First-principles data

Argon atoms randomly occupying rhodium lattice sites in Rh (Fm-3m) (5.8 for every 100 atomic sites of the perfect crystal) was studied in DFT (PBEsol), where its typical nearest-neighbor distance d(Ar–Ar) equals 3.14 angstrom, its typical separation of Ar from its nearest Rh neighbour equals 2.68 angstrom and its typical nearest-neighbor distance d(Rh–Rh) equals 2.61 angstrom.

Within r2SCAN+rVV10, a shorted capacitor of wurtzite Al0.67Sc0.33N (0001) on Pt(111) and under Ti(0001) (8 cation planes thick, ordered alloy with zigzag chains of the rarer cation, fcc Pt and hcp Ti strained to fit the film, single domain, polarized toward the top interface, at the interface that the polarization points toward) (remark: not checked against measurements; an electrode reconstructed; an interface reacted) is found to have a number of contacts from film N to electrode Ti, normalized by interface area of 54.3 per nm², a minimum distance between N in the film and Ti in the electrode of 1.99 angstrom, an interatomic distance averaged over N(film)···Ti(electrode) contacts of 2.09 angstrom, a number of contacts from film Al to electrode Ti, normalized by interface area of 21.7 per nm², a minimum distance between Al in the film and Ti in the electrode of 2.59 angstrom and an interatomic distance averaged over Al(film)···Ti(electrode) contacts of 2.92 angstrom.

Within r2SCAN with HSE06 band edges, a Fe interstitial defect (Fe_i) in Ga3AlP4 (P-43m) (atomically ordered alloy, each species in equilibrium with its pure elemental phase) (remark: a lower state may be missing; not checked against measurements) is found to have a defect formation enthalpy with the Fermi energy at midgap of 2.33 eV and an energetically most favorable charge state, Fermi level halfway between VBM and CBM of 1 e.

Within RPBE, an O vacancy near the interface of GeO2 on Ge(001) (5.1 Å into the amorphous GeO2 from interface 2, total charge 0, reaction: Ge-Ge + H2O → Ge-OH + H-Ge) (remark: one path at one site in one model; may include a change elsewhere in the stack; the top is that of the reactants' approach, before the bond breaks; not checked against measurements) is found to have an activation barrier in the forward direction of 0.42 eV and an activation energy of the reverse reaction of 0.74 eV.

Within DFT (PBEsol), Ca/Mo-codoped ZrO2 in the antipolar Pbca phase, 6.25 cation% Ca and 6.25 cation% Mo (stress-free, Zr28Ca2Mo2O64 SQS supercell, one configuration) (remark: not checked against measurements) is found to have an E − E_Pca2_1 of -7.8 meV per formula unit.

A substitutional C impurity at the N site (CN) in BN (F-43m) (spin magnetic moments of 1 and 0 μB in charge states 0 and -1, respectively) was studied in DD-r2SCAN (remark: such values missed their lab check), where its vertical emission energy for radiative electron capture at charge state 0 equals 4.25 eV and its vertical valence-band-to-defect transition energy, initial charge 0 equals 2.43 eV.

A surface Al atom (bonded to 3 N, and to N of the adsorbate; level with the adsorbate-free surface's top heavy atom) beside reacted SiH3(NMe2) (split into C2H8NSi (on Al and N) and H (on Al)) on clean AlN(10-10) slab (surface concentration Γ = 1.08 nm⁻²) was studied in HSE06 ΔSCF on r2SCAN+rVV10 geometries (remark: its lab check passed, but had no case like this; other products may be lower), where its Al 2p3/2 binding energy shift relative to the substrate peak equals 0.27 eV.

the reaction Mo(Cp)* → Mo* + (Cp)* on Si-terminated Mo5Si3(110) was studied in harmonic transition-state theory on r2SCAN+rVV10//rev-vdW-DF2 (remark: the same calculation in rev-vdW-DF2 missed its lab check on barriers; the saddle has no imaginary mode on a rigid slab; a much lower path may exist), where its log10 kf(200 °C) in s⁻¹ equals -22.9, its log10 kf(300 °C) in s⁻¹ equals -16.9, its log10 kf(400 °C) in s⁻¹ equals -12.6 and its log10 of the reverse rate constant in s⁻¹ at 300 °C, per site at unit coverages equals 7.1.

the reaction Hf(NH3)(Cp)* → Hf(Cp)* + NH3* on Hf/N-terminated HfN(100) was studied in optB88-vdW//rev-vdW-DF2 (remark: the same calculation in rev-vdW-DF2 missed its lab check; only an estimate, as no saddle converged), where its forward barrier Ea,fwd, referenced to the adsorbed reactant equals 0.38 eV.

N interstitial impurity inside a free-standing trigonal-prismatic (2H) MoSe2 monolayer was studied in dielectric-dependent range-separated hybrid r2SCAN (remark: the same atoms are lower as another defect; a charge is only barely stable; such values missed their lab check), where its ε(-/0) − Ev equals 2.30 eV, its Ec − ε(-/0) equals 0.14 eV and its (0/-1) charge transition level relative to the vacuum level equals -3.69 eV.

the aqueous-phase conversion of [Ru(C2H4NO2)2(H2O)2]⁺ to [Ru(C2H4NO2)2(OH)(H2O)] with release of H⁺ (ligand, in any protonation state: glycinate) was studied in LC-ωPBE-D3(BJ)/SMD//B3LYP-D4 with no outer waters and a literature proton hydration energy (remark: the same calculation in ωB97M-V/SMD missed its lab check; the method's mean absolute error on like measurements is 4.1 log units), where its acid ionization constant (pK_a) at 25 °C equals 4.9.

Within r2SCAN with a full core hole, an O atom (neighbours In at 2.01 Å (which has 5 O), In at 2.09 Å (6 O), In at 2.11 Å (6 O)) in low-density a-InGaZnO4 (ρ = 4.75 g/cm³) (sample 6, generated by quenching, no defect introduced, smeared by 1 eV, energy axis anchored to the peak position measured for ZnO) (remark: not checked against measurements; a learned potential made the glass) is found to have an O K-edge XANES peak height (absolute cross section, peak 1 of 2) of 1.09 Mb and a peak absorption cross section at the oxygen K edge (2nd peak out of 2) of 0.66 Mb.

A Cl atom (in BCl; bonded to B) of reacted BCl3 (split into BCl (on Ta) and 2 × Cl (on Ta)) on bare (110)-oriented tantalum surface (surface concentration Γ = 0.81 nm⁻²) was studied in r2SCAN ΔSCF on r2SCAN+rVV10 geometries (remark: its lab check passed, but had no case like this; other products may be lower), where its EB(Cl 2p3/2) (EF = 0, calibrated to one experimental line) equals 198.48 eV.

Within HSE06 on r2SCAN geometries, a Zn atom (neighbours O at 1.86, 1.94 and 1.95 Å; nearest metal In at 2.90 Å; 2.14 Å from the defect) at an O vacancy with one H 2.7 Å away (charge 0; as H on metal; the missing O was bonded to 2 In and 1 Zn; the metals nearest to the vacant site are In at 1.7 Å, Zn at 2.1 Å, In at 2.2 Å, In at 3.1 Å and Zn at 3.7 Å) in amorphous In-Zn oxide (In:Zn = 1:1) (remark: not checked against measurements; a learned potential made the glass; the isotropic part lacks core polarization; this form is never the stable one in HSE06) is found to have a ⁶⁷Zn isotropic hf coupling of 22.3 MHz, a ⁶⁷Zn hyperfine tensor eigenvalue closest to zero of 16.6 MHz, an intermediate-magnitude principal value of the ⁶⁷Zn hyperfine tensor of 20.6 MHz and a ⁶⁷Zn hyperfine tensor eigenvalue of greatest magnitude of 29.6 MHz.

An N atom (in C4H12N2Si; bonded to 2 C and Si, and to Ir of the surface) of reacted SiH2(NMe2)2 (split into C4H12N2Si (on Ir) and 2 × H (on Ir)) on bare (111)-oriented iridium surface (surface concentration Γ = 0.98 nm⁻²) was studied in RPBE ΔSCF on r2SCAN+rVV10 geometries (remark: its lab check passed, but had no case like this; other products may be lower), where its EB(N 1s) (EF = 0, calibrated to one experimental line) equals 398.95 eV.

Within HSE06 hybrid DFT, the complex formed by a substitutional Cd impurity at the Ga site and a substitutional Mg impurity at the Ga site (CdGa–MgGa) in wurtzite GaN (charge 0, spin 1, about Cs symmetry, nucleus: Ga with 4 N at 1.92 to 1.94 Å, 1.92 Å from the atom with the most spin, mean of 2 alike) is found to have an e²qQ/h for ⁶⁹Ga of 8.06 MHz, a quadrupole asymmetry parameter of 0.47, a N↑ − N↓ in the atom's Voronoi cell of -0.006 electrons, a s-projected spin magnetization within the atom's PAW sphere of -0.006 electrons, a p contribution to the site's PAW-sphere spin magnetisation of -0.010 electrons and a d-projected spin magnetization within the atom's PAW sphere of 0.009 electrons.

Within r2SCAN+rVV10, the band of the antisymmetric C-H stretch of CH3 bonded to N (the lower in wavenumber of 2 such; 2 modes per cell) at the reacting site before the step O-H* + O-SiMe2(NMe2)* → (O)2SiMe2* + HNMe2 (earlier: SiMe2(NMe2)2 binds at O-H and loses NMe2 as HNMe2) on surface-hydroxylated α-Al2O3(0001) with bridge-bonded OH at an areal density of 15.3 nm⁻² (1.4 nm² surface cell) (remark: not checked against measurements) is found to have an out-of-plane IR intensity per cell of 20 km/mol.

Within r2SCAN+rVV10, the reaction O-H* + WF6 → O-WF5* + HF (first ligand exchange) on hydroxylated monoclinic ZrO2 (-111) with terminal OH, bridging OH and H2O densities of 2.3, 2.3 and 2.3 nm⁻² respectively (cell area 1.33 nm²) (remark: not checked against measurements) is found to have an adsorption energy E_ads of the reactant (negative = exothermic) of -2.03 eV, a net energy change from isolated reactants to isolated products of -1.48 eV, an E(separated products) − E(separated reactants) at the best site found of -1.59 eV, a reaction energy from isolated reactants to adsorbed products (before desorption) of -2.10 eV and an energy cost of releasing the product molecule from the surface into the gas phase of 0.62 eV.

Within r2SCAN+rVV10, a parallel bilayer of CdI2-type ZnBr2 on GaSe in AbbA CaB stacking (sites lettered from the bottom, anions in capitals, strained to a common lattice) (remark: not checked against measurements; rough, as the fitted sliding curve is poor) is found to have a rigid-layer shear mode frequency of 12.8 1/cm.

Within rev-vdW-DF2, an ordered monolayer of the phosphonic acid C6H2F5O3P (R-PO(OH)2 → RPO3H* + ½ H2, R = pentafluorophenyl) on bare Ag(111) (remark: this kind of calculation missed its lab check) is found to have a packing density with the lowest energy per molecule among 2.78, 3.47 and 3.97 of 3.97 molecules/nm².

an additional Zn atom in phosphosilicate glass (PSG) containing one P atom for every eight Si atoms (charge q = 0, average of all cells) was studied in r2SCAN+rVV10 on r2SCAN geometries (remark: not checked against measurements; the glass is a bond-switching model), where its barrier for 10 Å migration out of its deepest site equals 1.77 eV.

An N atom (in C4H13N2Si; bonded to 2 C and Si) of the adsorbed product of the step O-H* + SiH(NMe2)3 → O-SiH(NMe2)2* + HNMe2 on hydroxylated monoclinic HfO2(-111), with 2.3 terminal OH, 2.3 bridging OH and 2.3 H2O per nm² (coverage 0.76 per nm²) was studied in HSE06 ΔSCF on r2SCAN+rVV10 geometries (remark: its lab check passed, but had no case like this; the product may have lower forms), where its N 1s binding energy (referenced to the vacuum level of the adsorbate-free surface, calibrated to one measured line) equals 403.58 eV.

A surface N atom (bonded to 2 Si, and to C of the adsorbate; 2.7 Å below the adsorbate-free surface's top heavy atom) beside reacted CF2 (inserted into a surface Si-N bond) on a-Si2N2O terminated by NH2 (1.7 nm⁻²), OH (3.4 nm⁻²) and NH (3.4 nm⁻²) (surface concentration Γ = 0.85 nm⁻²) was studied in r2SCAN ΔSCF on r2SCAN+rVV10 geometries (remark: its lab check passed, but had no case like this; one small patch, and a learned potential made the glass; the surface is metastable, as it has a lower form; other products may be lower), where its N 1s binding energy (referenced to the vacuum level of the adsorbate-free surface, calibrated to one measured line) equals 403.16 eV, its N 1s binding energy shift relative to the substrate peak equals 0.96 eV, its initial-state contribution to the N 1s core-level shift relative to the substrate peak equals 0.77 eV and its screening component of the substrate-referenced nitrogen 1s binding-energy shift equals 0.19 eV.

Within transition-state theory on ωB97M-V//r2SCAN+rVV10 with a CCSD(T) cluster correction, the reaction N-Si(SiCl3)Cl2* + N2H4 → N-Si(SiCl3)Cl(NHNH2)* + HCl (co-reactant's ligand exchange; following N-H* + Si2Cl6 → N-Si(SiCl3)Cl2* + HCl; the grafted Si is bonded to one NH of the surface; SiCl3 = trichlorosilyl) on β-Si3N4(0001) with 6.0 NH2 and 6.0 NH per nm² (1.50 nm² cell) (remark: r2SCAN+rVV10 missed its lab check on barriers; a higher saddle may lie on the way; the products lie above the transition state) is found to have a log₁₀ of the rate of crossing the barrier from the gas, per free site, in s⁻¹, at p = 1 Torr and T = 100 °C of -1.0, a log₁₀ of the rate of crossing the barrier from the gas, per free site, in s⁻¹, at p = 1 Torr and T = 200 °C of -0.4, a log₁₀ of the rate of crossing the barrier from the gas, per free site, in s⁻¹, at p = 1 Torr and T = 300 °C of 0.0, a log₁₀ of the rate of crossing the barrier from the gas, per free site, in s⁻¹, at p = 1 Torr and T = 400 °C of 0.3, a log10(k/s⁻¹) from the adsorbed state at 100 °C of 2.9 and a log10(k/s⁻¹) from the adsorbed state at 200 °C of 5.3.